Calculated properties

Formula	Symmetry	Method	Remark	top zone-centre optical mode [1/cm]
tetragonal neodymium iridium silicide NdIrSi3	No. 107	SevenNet-0 (machine-learned potential)	without LO-TO splitting	364